Calculated properties

Calculations on Mg₅Sn₂O₇ (C2/m, No. 12) with DFT (PBEsol) yield a mean atomic volume of 12.3 Å³ per atom. With r2SCAN meta-GGA, we obtain for V₂CoNiSi₈ (R3m, No. 160) (+2% biaxial strain in the (0001) plane) an electronic density of states near the Fermi level (within about 0.4 eV) of 0.441 states/eV per atom.